Q: What does DFT-r2SCAN give for Ta$_5$Ru$_3$ (110) in P4/mmm (4.5 Å thin film)?
A: The avg. NN distance r$_{NN}$ is 2.545 Å, the z$_{max}$ − z$_{min}$ of the slab's atomic positions is 2.164 Å and the min. internuclear distance is 2.529 Å.

Task: estimate the DFT-r2SCAN result for Sc$_5$Ru$_4$Pt (101) in P4/mmm (6.2 Å thin film).
Answer: avg. NN distance r$_{NN}$ 2.616 Å, z$_{max}$ − z$_{min}$ of the slab's atomic positions 5.676 Å and min. internuclear distance 2.561 Å

Q: What does DFT-r2SCAN give for HfTi$_2$O (100) in Cmmm (6.9 Å thin film)?
A: The avg. NN distance r$_{NN}$ is 2.132 Å, the z$_{max}$ − z$_{min}$ of the slab's atomic positions is 4.923 Å and the min. internuclear distance is 2.061 Å.

Task: estimate the DFT-r2SCAN result for Rh$_3$Cu (11$\bar{2}$0) in R$\bar{3}$m (6.7 Å thin film).
Answer: avg. NN distance r$_{NN}$ 2.548 Å, z$_{max}$ − z$_{min}$ of the slab's atomic positions 5.137 Å and min. internuclear distance 2.509 Å

Q: What does r2SCAN+D3(BJ) give for a sheet of GaAl2Te3 in C2/m (1 layer)?
A: The avg. NN distance r$_{NN}$ is 2.574 Å, the thickness between the outermost atoms is 5.479 Å, the lattice parameter along the a axis is 4.088 Å and the cell parameter along the b axis is 23.75 Å.

Q: What does DFT-PBEsol give for a (100) film of Sc$_4$Ga$_2$O (~8 Å thick, indexed on the ordered crystal's axes, outermost Sc replaced by Lu)?
A: The avg. NN distance r$_{NN}$ is 2.403 Å, the thickness between the outermost atoms is 7.071 Å and the substituent–host nearest-neighbor distance in the film is 2.121 Å.

Q: What does DFT-HSE06 give for Sn$_4$GeTe$_5$ (100) in I4 (4.9 Å thin film)?
A: The avg. NN distance r$_{NN}$ is 2.819 Å, the z$_{max}$ − z$_{min}$ of the slab's atomic positions is 3.883 Å and the min. internuclear distance is 2.462 Å.

Q: What does DFT-r2SCAN give for NiCuSb$_2$ (10$\bar{1}$0) in P$\bar{3}$m1 (14.0 Å thin film)?
A: The avg. NN distance r$_{NN}$ is 2.542 Å, the z$_{max}$ − z$_{min}$ of the slab's atomic positions is 12.58 Å and the min. internuclear distance is 2.491 Å.

Task: estimate the DFT-r2SCAN result for the (100) surface of YSc4N5 in C2/m (4.6 Å film).
Answer: avg. NN distance r$_{NN}$ 2.030 Å, z$_{max}$ − z$_{min}$ of the slab's atomic positions 3.232 Å and min. internuclear distance 1.994 Å

Q: What does DFT-r2SCAN give for Pd$_3$AuBi$_2$Sb$_6$ (0001) in R$\bar{3}$ (3.7 Å thin film)?
A: The avg. NN distance r$_{NN}$ is 2.833 Å, the z$_{max}$ − z$_{min}$ of the slab's atomic positions is 2.039 Å and the min. internuclear distance is 2.800 Å.

Task: estimate the DFT-PBEsol result for a (001) film of TiPSe (about 12 Å thick (on the ordered crystal's own axes), with Te for the outermost Se).
Answer: avg. NN distance r$_{NN}$ 2.517 Å, thickness between the outermost atoms 11.61 Å and substituent–host nearest-neighbor distance in the film 2.786 Å

Q: What does DFT-r2SCAN give for hexagonal close-packed tin (0001) (21.3 Å thin film) (remark: doubtful)?
A: The avg. NN distance r$_{NN}$ is 3.283 Å.

Q: What does DFT-PBEsol give for the (100) surface of TmCo2Ge2 in I4/mmm (3.9 Å film)?
A: The avg. NN distance r$_{NN}$ is 2.409 Å, the z$_{max}$ − z$_{min}$ of the slab's atomic positions is 2.696 Å and the min. internuclear distance is 2.329 Å.

Task: estimate the DFT-HSE06 result for CdZn$_4$SeTe$_4$ (11$\bar{2}$0) in R3m (8.6 Å thin film).
Answer: avg. NN distance r$_{NN}$ 2.577 Å, z$_{max}$ − z$_{min}$ of the slab's atomic positions 7.582 Å and min. internuclear distance 2.401 Å

Q: What does DFT-r2SCAN give for cementite-type Cr$_3$C (001) (6.7 Å thin film)?
A: The avg. NN distance r$_{NN}$ is 1.980 Å, the z$_{max}$ − z$_{min}$ of the slab's atomic positions is 5.204 Å and the min. internuclear distance is 1.916 Å.

Q: What does DFT-r2SCAN give for the (11-20) surface of HfTi3Bi2P2 in P3m1 (3.7 Å film)?
A: The avg. NN distance r$_{NN}$ is 2.515 Å, the z$_{max}$ − z$_{min}$ of the slab's atomic positions is 3.390 Å and the min. internuclear distance is 2.386 Å.